Calculated properties

Task: estimate the r2SCAN+rVV10 result for SiMe4 adsorbed on Si(111), with one CH3 on each top Si atom (coverage 0.87 per nm², intact).
Answer: sum of the net atomic Bader charges over the adsorbate 0.00 e and E_vac(after adsorption) − E_vac(before adsorption) -0.01 eV

Q: What does r2SCAN+rVV10 give for ZnEt2 adsorbed on bare Cu(111) (coverage 0.67 per nm², intact) (remark: at best metastable, as a reacted form is lower in r2SCAN+rVV10)?
A: The sum of the net atomic Bader charges over the adsorbate is -0.03 e and the Φ(with adsorbate) − Φ(without adsorbate) is -0.40 eV.

Q: What does r2SCAN+rVV10 give for butanal adsorbed on dried amorphous SiO2, with strained, exposed Si and 1.4 free OH per nm² (coverage 0.69 per nm², intact) (remark: one small patch, and a learned potential made the glass; the surface is metastable, as it has a lower form; at best metastable, as a reacted form is lower in r2SCAN+rVV10)?
A: The sum of the net atomic Bader charges over the adsorbate is 0.03 e and the E_vac(after adsorption) − E_vac(before adsorption) is -1.18 eV.

Task: estimate the rev-vdW-DF2 result for atomic H adsorbed on Al-terminated θ-CuAl2(001) precovered with 5.5 Cl per nm² (1.46 nm² cell).
Answer: Bader net charge Q_ads -0.83 e, change in surface work function after adsorption 0.01 eV and harmonic ν_max of the adsorbate 1607 cm⁻¹

Task: estimate the rev-vdW-DF2 result for adsorbed SiN(CH₃)₂ on the silicon-terminated (210) surface of TiSi (indexed with b < c < a).
Answer: Bader net charge Q_ads -0.33 e, work-function difference between the surface with and without the adsorbate, one adsorbate per 0.97 nm² -0.55 eV and harmonic ν_max of the adsorbate 3026 cm⁻¹

Task: estimate the r2SCAN+rVV10 result for ZnEt2 adsorbed on fluorinated anatase TiO2(101), with 5.2 terminal F and 5.2 bridging F per nm² (coverage 0.86 per nm², intact) (remark: the gap nearly closes, so it's sensitive to the cell and method).
Answer: sum of the net atomic Bader charges over the adsorbate 0.90 e, E_vac(after adsorption) − E_vac(before adsorption) -1.63 eV and adsorbate spin magnetic moment from Hirshfeld partitioning (absolute value) 1.01 μ_B

Task: estimate the rev-vdW-DF2 result for C2 adsorbed on Co/Si-terminated CoSi(100) precovered with 13.7 Si per nm² (1.17 nm² cell) (remark: the surface itself rearranges; the layer rearranges into a higher form than its reference, and a lower one may exist).
Answer: Bader net charge Q_ads -2.77 e, change in surface work function after adsorption 0.02 eV and harmonic ν_max of the adsorbate 1234 cm⁻¹

Q: What does rev-vdW-DF2 give for N atom adsorbed on the Ni(111) surface?
A: The Bader net charge Q_ads is -0.77 e, the work-function difference between the surface with and without the adsorbate, one adsorbate per 0.85 nm² is 0.15 eV and the harmonic ν_max of the adsorbate is 551 cm⁻¹.

Q: What does r2SCAN+rVV10 give for SiMe3Cl adsorbed on amorphous Al2O3 with 7.2 OH per nm² (coverage 0.90 per nm², intact) (remark: one small patch, and a learned potential made the glass; the surface is metastable, as it has a lower form; at best metastable, as a reacted form is lower in r2SCAN+rVV10)?
A: The sum of the net atomic Bader charges over the adsorbate is 0.01 e and the E_vac(after adsorption) − E_vac(before adsorption) is -0.10 eV.

Task: estimate the r2SCAN+rVV10 result for MeSO3H adsorbed on bare Ru(0001) (coverage 0.99 per nm², intact) (remark: at best metastable, as a reacted form is lower in r2SCAN+rVV10).
Answer: sum of the net atomic Bader charges over the adsorbate -0.06 e and Φ(with adsorbate) − Φ(without adsorbate) -1.61 eV

Task: estimate the r2SCAN+rVV10 result for AlMe3 adsorbed on bare amorphous InGaZnO4 (coverage 0.86 per nm², intact) (remark: one small patch, and a learned potential made the glass; at best metastable, as a reacted form is lower in r2SCAN+rVV10).
Answer: sum of the net atomic Bader charges over the adsorbate 0.28 e and E_vac(after adsorption) − E_vac(before adsorption) -0.39 eV

Task: estimate the r2SCAN+rVV10 result for MeCHO adsorbed on diamond(100)-(2×1), with one H on each dimer atom (coverage 0.99 per nm², intact).
Answer: sum of the net atomic Bader charges over the adsorbate -0.01 e and E_vac(after adsorption) − E_vac(before adsorption) -0.19 eV

Task: estimate the r2SCAN+rVV10 result for HfI₄ on an amorphous HfO₂ film surface with [OH] = 6.7 nm⁻² (coverage 0.84 per nm², intact) (remark: one small patch, and a learned potential made the glass).
Answer: sum of the net atomic Bader charges over the adsorbate -0.06 e and E_vac(after adsorption) − E_vac(before adsorption) 1.55 eV

Task: estimate the rev-vdW-DF2 result for Ru(Me-amd)2 adsorbed on Al-terminated RuAl(100) (Me-amd: N,N'-dimethylacetamidinate).
Answer: Bader net charge Q_ads -2.19 e, work-function difference between the surface with and without the adsorbate, one adsorbate per 1.61 nm² -0.60 eV and harmonic ν_max of the adsorbate 3077 cm⁻¹

Task: estimate the rev-vdW-DF2 result for Al(CH3CH(CH2)CH3)(EtCp) adsorbed on Al/Ni-terminated NiAl(110).
Answer: Bader net charge Q_ads 0.32 e, work-function difference between the surface with and without the adsorbate, one adsorbate per 1.64 nm² -0.45 eV and harmonic ν_max of the adsorbate 3121 cm⁻¹

Q: What does r2SCAN+rVV10 give for MeSH adsorbed on Ir(111), with a quarter layer of O in fcc hollows (2×2) (coverage 0.98 per nm², intact)?
A: The sum of the net atomic Bader charges over the adsorbate is 0.29 e and the Φ(with adsorbate) − Φ(without adsorbate) is -1.00 eV.

Q: What does rev-vdW-DF2 give for atomic C adsorbed on Rh(211) precovered with 7.5 O per nm² (1.07 nm² cell) (remark: the layer rearranges into a higher form than its reference, and a lower one may exist)?
A: The Bader net charge Q_ads is -0.55 e, the change in surface work function after adsorption is 0.29 eV and the harmonic ν_max of the adsorbate is 648 cm⁻¹.

Task: estimate the rev-vdW-DF2 result for PF₂(ads) on IrSi(011) (b < a < c setting) with outermost Si layer.
Answer: Bader net charge Q_ads 0.12 e, work-function difference between the surface with and without the adsorbate, one adsorbate per 1.57 nm² 0.04 eV and harmonic ν_max of the adsorbate 813 cm⁻¹

Task: estimate the rev-vdW-DF2 result for adsorbed CH₂CCHCCH₂ on Al/Rh-terminated RhAl(110).
Answer: Bader net charge Q_ads -1.58 e, work-function difference between the surface with and without the adsorbate, one adsorbate per 1.01 nm² -0.32 eV and harmonic ν_max of the adsorbate 3043 cm⁻¹

Q: What does r2SCAN+rVV10 give for dicobalt hexacarbonyl tert-butylacetylene adsorbed on bare NiSi(010), in the setting Pnma, whose b is the shortest axis (coverage 0.44 per nm², intact) (remark: partly dissociated, with a bond stretched by over 18%; the thin slab distorts; the surface is metastable, as it has a lower form; a bond of the surface opens)?
A: The sum of the net atomic Bader charges over the adsorbate is -2.38 e and the Φ(with adsorbate) − Φ(without adsorbate) is 0.22 eV.

Task: estimate the rev-vdW-DF2 result for adsorbed WI on W(110) (remark: a pose with a barely broken bond is lower; some starts fell apart, so it may be short-lived).
Answer: Bader net charge Q_ads -0.21 e, work-function difference between the surface with and without the adsorbate, one adsorbate per 1.14 nm² 0.34 eV and harmonic ν_max of the adsorbate 228 cm⁻¹

Task: estimate the r2SCAN+rVV10 result for CO on fluorinated cubic bixbyite In₂O₃(111) with F_br at 3.4 nm⁻² (coverage 0.56 per nm², intact) (remark: a bond of the surface opens).
Answer: sum of the net atomic Bader charges over the adsorbate 0.12 e and E_vac(after adsorption) − E_vac(before adsorption) 0.10 eV

Q: What does rev-vdW-DF2 give for Rh(CH₂CHCH₂)₂(CH₂CCH₂) on Si-terminated RhSi(011) (MnP prototype, axes b < a < c)?
A: The Bader net charge Q_ads is -2.06 e, the work-function difference between the surface with and without the adsorbate, one adsorbate per 1.58 nm² is -0.56 eV and the harmonic ν_max of the adsorbate is 3138 cm⁻¹.

Q: What does rev-vdW-DF2 give for TaCpN adsorbed on N-terminated ε-TaN(10-11)?
A: The Bader net charge Q_ads is -0.26 e, the work-function difference between the surface with and without the adsorbate, one adsorbate per 1.12 nm² is -0.60 eV and the harmonic ν_max of the adsorbate is 3154 cm⁻¹.

Q: What does rev-vdW-DF2 give for CH adsorbed on Al/Ir-terminated IrAl(110)?
A: The Bader net charge Q_ads is -0.46 e, the work-function difference between the surface with and without the adsorbate, one adsorbate per 1.02 nm² is -0.27 eV and the harmonic ν_max of the adsorbate is 3003 cm⁻¹.

Q: What does rev-vdW-DF2 give for HCOO_ad on the molybdenum (110) facet already bearing Cp ligands at a surface density of 2.3 nm⁻² (1.75 nm² cell)?
A: The Bader net charge Q_ads is -1.34 e, the change in surface work function after adsorption is 0.12 eV and the harmonic ν_max of the adsorbate is 2957 cm⁻¹.

Q: What does rev-vdW-DF2 give for adsorbed CHCHC(CHC)CHCH on Co(0001)?
A: The Bader net charge Q_ads is -1.50 e, the work-function difference between the surface with and without the adsorbate, one adsorbate per 0.85 nm² is -0.84 eV and the harmonic ν_max of the adsorbate is 3034 cm⁻¹.

Task: estimate the rev-vdW-DF2 result for Al(CH3CH(CH2)CH3) adsorbed on Al/Sc-terminated Al3Sc(111).
Answer: Bader net charge Q_ads 0.37 e, work-function difference between the surface with and without the adsorbate, one adsorbate per 1.16 nm² -0.35 eV and harmonic ν_max of the adsorbate 3010 cm⁻¹

Task: estimate the r2SCAN+rVV10 result for Cl₂ on suspended monolayer hexagonal BN (coverage 0.74 per nm², intact).
Answer: sum of the net atomic Bader charges over the adsorbate -0.07 e and E_vac(after adsorption) − E_vac(before adsorption) 0.23 eV

Task: estimate the r2SCAN+rVV10 result for octafluorocyclobutane adsorbed on hydroxylated monoclinic ZrO2(-111), with 4.5 bridging OH per nm² (coverage 0.75 per nm², intact).
Answer: sum of the net atomic Bader charges over the adsorbate -0.04 e and E_vac(after adsorption) − E_vac(before adsorption) -0.19 eV

Task: estimate the rev-vdW-DF2 result for Co(CH₂CHCH)(CO)₃ on Si-terminated CoSi₂(111).
Answer: Bader net charge Q_ads -1.85 e, work-function difference between the surface with and without the adsorbate, one adsorbate per 1.49 nm² -0.23 eV and harmonic ν_max of the adsorbate 2993 cm⁻¹

Task: estimate the r2SCAN+rVV10 result for the HfCl₄ adsorption complex on an isolated two-dimensional MoSe₂ single layer (coverage 0.66 per nm², intact).
Answer: sum of the net atomic Bader charges over the adsorbate -0.02 e and E_vac(after adsorption) − E_vac(before adsorption) 0.05 eV